DFT results

We ran rev-vdW-DF2//r2SCAN+rVV10 on the reaction Cl(g) → Cl(surface) on GaAs(110) slab, initially bare, with Cl surface coverage of 13.3 atoms per square nanometre (1.35 nm² cell) (remark: r2SCAN+rVV10 missed its lab check on metals; a rebuilt layer, which a real surface needn't reach) and found that its integral reaction energy at this coverage, averaged from zero coverage is -2.94 eV.